Ag2ScF5 in Immm was studied in PBEsol, where its me* equals 0.62 m_e. CaCoGeSi2 in I4mm, No. 107 was studied in r2SCAN, where its formation energy per atom equals -0.4 eV/atom. Within SG4, H6LaRh in R-3m, No. 166 is found to have a cell volume per atom of 9 Å³ per atom. Within PBEsol, NbTi2SiC4 in P3m1 is found to have a lowest zone-center optical phonon frequency (negative if imaginary) of 88.13 cm-1. Within r2SCAN+rVV10, Mo3SSe3Te2 in Cm, No. 8 is found to have a calculated density of 6.824 g/cm3, a mean nearest-neighbour (NN) spacing of 2.525 angstrom, a cell length a of 13.61 angstrom, a b-axis length of 3.363 angstrom, a cell parameter along the c axis of 10.46 angstrom and an interaxial angle β in the conventional cell of 124.4 degrees. cubic spinel CdIn2O4 (+1% uniaxial strain along [001], other dimensions held) was studied in r2SCAN, where its theoretical band-gap energy equals 1.5 eV. Within HSE06, Al3Ir2Mn in P4/mmm, No. 123 (remark: doubtful: it relaxed to a cell whose proportions differ from the given one's by over 8%; without LO-TO splitting) is found to have a highest-frequency Γ mode without LO–TO splitting of 431 cm-1. Fe5Ni in P4/mmm (+3% uniaxial strain along [001], other dimensions held) was studied in HSE06 (remark: not the ground state), where its net magnetic moment μ equals 2.7 μB per atom. Within r2SCAN, In4AlAs2Sb3 in Imm2 is found to have a theoretical band-gap energy of 0.2 eV. Within r2SCAN, Ga3AlPAs3 in Pmm2 is found to have a cell length a of 3.975 angstrom, a b-axis length of 3.976 angstrom, a cell parameter along the c axis of 11.21 angstrom, a calculated density of 4.609 g/cm3, a mean nearest-neighbour (NN) spacing of 2.425 angstrom and a min. As–1NN distance of 2.444 angstrom. ordered Mg0.25Cd0.5Zn0.25Te in Pmm2, No. 25 was studied in r2SCAN, where its hole conductivity effective mass (directional harmonic mean) equals 0.286 m_e. Within vdW-DF-cx, BaLaTe2 in R-3m, No. 166 (-1% biaxial strain in the (0001) plane) is found to have a cell volume per atom of 37 Å³ per atom. Within SevenNet-l3i5 (machine-learned potential), PbSeSnTe3Zn2 in Pm, No. 6 is found to have a bulk modulus B0 of 34 GPa. NZnZr2 in P63/mmc, No. 194 was studied in r2SCAN, where its cell volume per atom equals 16 Å³ per atom. Within r2SCAN, AlBP2 in Pmn21, No. 31 (+1.5% uniaxial strain along [100]) is found to have a strain-induced change in total energy of 2.214 meV atom⁻¹ and an axial stress under uniaxial loading (tensile positive) of 3.042 GPa. Within PBEsol, OSr in P63/mmc, No. 194 is found to have a C33 of 163.7 GPa, a C44 of 44.18 GPa and a Poisson's ratio (Voigt–Reuss–Hill average) of 0.347. In the lab, OSr (rock salt, Fm-3m) shows a Poisson's ratio of 0.212 (single crystal, 300 K, Hill average from single-crystal constants, ultrasonic pulse).